DFT results

| Compound | Symmetry | Method | Energy of formation [eV per atom] |
|---|---|---|---|
| F8KTl2 | C2/m | r2SCAN | -2.05 |
| Rb2LiCeI6 | Fm-3m | r2SCAN+U | -1.64 |
| C4H5N2SCl | Cmcm | r2SCAN+rVV10 | -0.15 |
| CsH2PO2 (cesium hypophosphite) | Pnma | r2SCAN | -1.44 |
| F6Fr2LuTl | Fm-3m | r2SCAN | -3.31 |
| Ce2Cs2PbSe6 | C2/m | r2SCAN+rVV10 | -1.58 |
| B2La3Pd7 | R-3m | r2SCAN | -0.67 |
| Ga3PtRu2 | Cmmm | r2SCAN | -0.50 |